DFT results

HoCoCd2Ga3 (P-4m2), -1.5% biaxial strain in the (001) plane by GGA-PBE → volume 19.2 A^3/atom
Sr3ZrTiRuO9 (P3m1), -2.4% uniaxial strain along [0001] by GGA-PBEsol → length of lattice vector a 5.652 Å, c-axis lattice parameter 6.725 Å, theoretical density 5.776 g/cm^3, nearest-neighbor distance averaged over all atoms 2.110 Å, minimum first-shell distance around Ru 1.942 Å, maximum distance from Ru to its first-shell neighbors 1.964 Å